DFT results

Ca<sub>4</sub>CdAs (space group P4/mmm, no. 123)
functional: r²SCAN
intrinsic resistivity at 300 K: 30.9 μΩ cm

ZrNbW<sub>2</sub>C<sub>2</sub> (space group Pm, no. 6)
functional: PBEsol
intrinsic resistivity at 300 K: 26.4 μΩ cm